Simulation summary

compound & space group & case & observed & method & remark & result \\
\hline
InBP2 & P-4m2 & - & - & HSE06@PBE & - & calculated maximum gap around the Fermi energy 0.775 eV; calculated electronic gap between occupied and empty levels 0.775 eV \\
beta-Si3N4 & - & point defect S_N (site 2 of 2), 1-in-16 replacement & undoped Si3N4 (amorphous): band gap = 5.0 eV (approximate value) & LDA & - & calculated maximum gap around the Fermi energy 2.347 eV; calculated electronic gap between occupied and empty levels 0.000 eV \\
trigonal ScCu2InO4 & P-3m1, trigonal & point defect Zn_In, -1% biaxial strain in the (0001) plane, 1/4 doping & - & HSE06 & - & calculated maximum gap around the Fermi energy 2.205 eV; calculated electronic gap between occupied and empty levels 0.000 eV; M_tot per cell 1 μ_B; maximum local spin moment 0.182 μ_B \\
trigonal MoSTe & P3m1, trigonal & point defect v_S⁰ (site 1 of 4), supercell of 36 atoms & - & HSE06 & - & calculated maximum gap around the Fermi energy 0.271 eV; calculated electronic gap between occupied and empty levels 0.271 eV \\
HfTi3O8 & P2/m & N substituting for O (site 1 of 4), 12.5% N & - & LDA & - & calculated maximum gap around the Fermi energy 0.989 eV; calculated electronic gap between occupied and empty levels 0.000 eV \\
molybdenite (MoS2) & P63/mmc, hexagonal & - & - & HSE06 & - & calculated maximum gap around the Fermi energy 1.454 eV; calculated electronic gap between occupied and empty levels 1.454 eV \\
Mo4S3Se4Te & Pm & neutral Te-on-Se antisite (site 1 of 4), 24-atom cell & - & HSE06@PBE & - & calculated maximum gap around the Fermi energy 1.082 eV; calculated electronic gap between occupied and empty levels 1.082 eV \\
orthorhombic SiS2 & Ibam, orthorhombic & point defect As_S, 1-in-24 replacement & - & PBE+D3(BJ) & - & calculated maximum gap around the Fermi energy 1.411 eV; calculated electronic gap between occupied and empty levels 0.732 eV \\
rhombohedral PbMnI4 & R-3m, rhombohedral & point defect Cl_I (next to 3 Mn), 1-in-16 replacement & - & r2SCAN+rVV10 & - & calculated maximum gap around the Fermi energy 2.114 eV; calculated electronic gap between occupied and empty levels 2.114 eV \\
WMo2S6 & Cm & - & - & LDA & - & calculated maximum gap around the Fermi energy 0.748 eV; calculated electronic gap between occupied and empty levels 0.748 eV \\
hexagonal Ga2ScN3 & P63mc, hexagonal & point defect C_N (next to 3 Ga and 1 Sc), 1-in-24 replacement & - & HSE06+D3(BJ) & doubtful & calculated maximum gap around the Fermi energy 1.397 eV \\
Na3Ag3O2I2 & P-4m2 & - & - & HSE06 & - & calculated maximum gap around the Fermi energy 1.750 eV; calculated electronic gap between occupied and empty levels 1.750 eV \\
hexagonal Ge3Si3N8 & P-6, hexagonal & point defect In_Si, 1-in-6 replacement & - & revPBE+D3(BJ) & - & calculated maximum gap around the Fermi energy 2.538 eV; calculated electronic gap between occupied and empty levels 0.000 eV \\
monoclinic GeSi2O6 & C2, monoclinic & point defect Al_Si, 25% Al-doped & - & PBEsol & - & calculated maximum gap around the Fermi energy 3.921 eV; calculated electronic gap between occupied and empty levels 0.000 eV \\
monoclinic Ta2O5 & C2/m, monoclinic & - & Ta2O5 (phase not stated): band gap = 3.9 eV & PBE & - & calculated maximum gap around the Fermi energy 3.178 eV; calculated electronic gap between occupied and empty levels 3.178 eV \\
SnSi3 & P-4m2 & In substituting for Sn, 1 in 8 & - & r2SCAN & - & calculated maximum gap around the Fermi energy 0.280 eV; calculated electronic gap between occupied and empty levels 0.000 eV \\